DFT results

| formula | space group | system | method | remark | result |
|---|---|---|---|---|---|
| substrate-free ZrO₂ film 8 cation layers thick, cut parallel to the (112) plane of the tetragonal P42/nmc crystal | - | indexed on a 3.6 × 3.6 × 5.2 Å cell, with 1 HCl taken up on each face per 37 Å² cell | LDA on r2SCAN+rVV10 geometries | not checked against measurements; it may have no barrier to the lower form; only metastable | surface energy (mean of both faces, relative to the crystal and free HCl at 0 K) 0.70 J/m²; energy relative to the bulk monoclinic (P21/c) phase and free HCl at 0 K 256.5 meV per cation; energy change from the bare film (per HCl taken up, negative if favorable) -2.534 eV |
| substrate-free Hf₀.₅Zr₀.₅O₂ film 6 cation layers thick, cut parallel to the (101) plane of the tetragonal P42/nmc crystal | - | indexed on a 3.6 × 3.6 × 5.2 Å cell, Hf and Zr in alternate planes, bare | one-shot HSE06 on r2SCAN+rVV10 orbitals and geometries | not checked against measurements | surface energy (mean of both faces) 1.18 J/m²; energy relative to the bulk monoclinic (P21/c) phase 401.8 meV per cation; energy of the crystal that it was cut from relative to the bulk monoclinic (P21/c) phase 125.9 meV per cation |
| tetragonal diplatinum silicide | I4/mmm, no. 139 | (1 1 0) facet, outer planes as cut: Si/Pt2/Si/Pt2 at depths of 0.0/1.4/2.8/4.2 Å, axes: 4.0 × 4.0 × 6.0 Å | r2SCAN+rVV10//rev-vdW-DF2 | not checked against measurements | surface energy (at mid-range chemical potentials) 2.19 J/m² |
| substrate-free HfO₂ film 6 cation layers thick, cut parallel to the (110) plane of the tetragonal P42/nmc crystal | - | indexed on a 3.6 × 3.6 × 5.2 Å cell, with 2 × (O added as a peroxide) on each face per 26 Å² cell | r2SCAN+rVV10 | not checked against measurements | surface energy (mean of both faces, relative to the crystal and free O2 at 0 K) 2.02 J/m²; energy relative to the bulk monoclinic (P21/c) phase and free O2 at 0 K 673.3 meV per cation; energy of the crystal that it was cut from relative to the bulk monoclinic (P21/c) phase 127.8 meV per cation; magnitude of the difference between its faces' vacuum levels 0.01 eV |
| a free-standing (100) film of 3 cation layers cut from cubic (fluorite, Fm-3m) CeO2 | - | bare | one-shot HSE06 on r2SCAN+rVV10 orbitals and geometries | not checked against measurements | surface energy (mean of both faces) 1.41 J/m²; energy relative to the bulk cubic (fluorite, Fm-3m) phase 860.9 meV per cation |
| cubic tantalum | Im-3m, no. 229 | (4 3 -1) surface plane, unreconstructed, vicinal to (110) | DFT (PBEsol) | not checked against measurements | surface energy 2.82 J/m² |
| a free-standing (-201) film of 6 cation layers cut from θ (C2/m) Al2O3 | - | indexed on a 11.8 × 2.9 × 5.6 Å cell, bare | PBEsol on r2SCAN+rVV10 geometries | not checked against measurements | surface energy (mean of both faces) 1.29 J/m²; energy relative to the bulk α (corundum, R-3c) phase 370.4 meV per cation; energy of the crystal that it was cut from relative to the bulk α (corundum, R-3c) phase 94.7 meV per cation; magnitude of the difference between its faces' vacuum levels 0.00 eV |
| freestanding (11-20)-oriented film of wurtzite GaN (P63mc, 10 cation layers thick) | - | with 1 HF taken up on each face per 29 Å² cell | r2SCAN on r2SCAN+rVV10 geometries | not checked against measurements | surface energy (mean of both faces, relative to the crystal and free HF at 0 K) 0.62 J/m²; energy relative to the bulk wurtzite (P63mc) phase and free HF at 0 K 110.1 meV per cation; energy change from the bare film (per HF taken up, negative if favorable) -2.406 eV |